Ti2Cr in Cmcm, at 4 GPa; HSE06 hybrid DFT; theoretical band gap: 0.00 eV
cadmium diphosphide (CdP₂) in I4₁22; DD-r2SCANH; theoretical band gap: 1.40 eV [experiment: CdP2 (phase not stated): band gap 1.93 eV (approximate)]